Computed values

InRhF6 (space group C2/m, monoclinic), two-dimensional crystal, 2 layers by r2SCAN+D3(BJ) => ionization potential 7.69 eV
AsP3 (space group Pm), sheet, 2 layers by rVV10 (remark: doubtful) => ionization potential 5.28 eV
Ga2AlB2As5 (space group R3m), (11-20) surface, 7.5 Å film by r2SCAN meta-GGA => ionization potential 5.32 eV
AgCd2AlO4(100) surface (space group I-42m, tetragonal), 10.1 Å film by r2SCAN meta-GGA => ionization potential 6.69 eV
Pb4CdSTe4(11-20) surface (space group R-3m, rhombohedral), 8.8 Å film by DFT (PBEsol) => ionization potential 4.79 eV
ordered In0.5Al1.5NP(11-20) surface (space group P3m1, trigonal), 8.8 Å film by vdW-DF-cx => ionization potential 4.67 eV
Ba2PdPH(100) surface (space group P2_1/m, monoclinic), 13.0 Å film by mTASK => ionization potential 0.51 eV
BaSrSeTe (space group R3m), (11-20) surface, 9.3 Å film by r2SCAN meta-GGA => ionization potential 4.27 eV
Pb3Sn2Se2Te3(100) surface (space group C2/m, monoclinic), 19.1 Å film by SCAN+rVV10 => ionization potential 4.39 eV
MgHg2SSe2 (space group Cmc21), (010) surface, 7.3 Å film by HSE06 hybrid DFT => ionization potential 6.25 eV
In2V2O7(110) surface (space group C2/m, monoclinic), 15.4 Å film by vdW-DF-cx => ionization potential 5.62 eV
ordered Mg0.5Cd0.5S0.5Se0.5(11-20) surface (space group P3m1, trigonal), 6.3 Å film by r2SCAN meta-GGA => ionization potential 6.35 eV